{"compound": "bulk SnF4", "space_group": "I4/mmm", "system": "etch reaction SnF4(s) + 4 NH3(g) → Sn(NH2)4(g) + 4 HF(g)", "method": "HSE06-D3(BJ)//r2SCAN+rVV10", "remark": "only r2SCAN+rVV10 has a lab check's verdict", "energy change of the overall reaction per etched atom [eV]": 3.65}